Simulation summary

| formula | case | method | remark | quadrupole coupling C_Q of ⁷¹Ga [MHz] | field-gradient asymmetry η |
|---|---|---|---|---|---|
| a-InGaZnO4 model prepared by cooling at 3 K/ps | Ga atom (bonded to 5 O; 3.58 Å from the defect) at an O vacancy (charge 0; the missing O was bonded to 3 In; nearest metals In at 1.7 Å, In at 2.1 Å, In at 2.4 Å, Ga at 2.9 Å and Ga at 3.5 Å) | r2SCAN | such values missed their lab check; a learned potential made the glass; the sign means little, as η is near 1 | 7.3 | 0.99 |
| non-crystalline Ga2O3 | Ga atom (with a share of the trapped electrons; neighbours O at 1.90, 1.90 and 1.93 Å; nearest metal Ga at 2.60 Å; 1.36 Å from the defect) at an O vacancy (charge 0; the missing O was bonded to 3 Ga; nearest metals Ga at 1.4 Å, Ga at 1.6 Å, Ga at 2.1 Å, Ga at 3.0 Å and Ga at 3.4 Å) | HSE06 on r2SCAN geometries | such values missed their lab check; a learned potential made the glass | -19.3 | 0.76 |